First-principles data

At the ωB97M-V//ωB97X-D3(BJ) level, AlH3(C2H4)⁻(g) → AlH3⁻(g) + C2H4(g) (remark: not checked against measurements) shows an E_diss at 0 K of 0.89 eV.
According to transition-state theory on optB88-vdW//r2SCAN+rVV10, HfCl4 adsorbed on a full inhibitor layer of (dimethylamino)trimethylsilane (bound by SiMe3(NMe2) → SiC5H14N* + ½ H2; 2.0 per nm²), less one molecule per cell, on bare Cu(100) (1.01 nm² cell) (remark: not checked against measurements; with estimated vibrations) has an activation energy for molecular desorption from the Arrhenius equation at 250 °C of 1.42 eV, a 150 °C rate constant for desorption as the intact molecule, as log10(k/s⁻¹) of -0.3, a 250 °C rate constant for desorption as the intact molecule, as log10(k/s⁻¹) of 3.0 and a 350 °C rate constant for desorption as the intact molecule, as log10(k/s⁻¹) of 5.2.
According to r²SCAN, an O atom (bonded to 2 In and 2 Zn at 1.95 to 2.13 Å) in amorphous In-Ga-Zn-O (In:Ga:Zn = 1:1:2) (defect-free quenched configuration #1) (remark: such values missed their lab check; a learned potential made the glass) has a ¹⁷O C_Q of 2.06 MHz and an EFG asymmetry parameter η of 0.73.
At the rev-vdW-DF2 level, COH(ads) → OH(ads) + C(ads) on Si-terminated CoSi2(111) (remark: not checked against measurements; the surface itself rearranges) shows a reaction energy with each species adsorbed separately of -0.10 eV.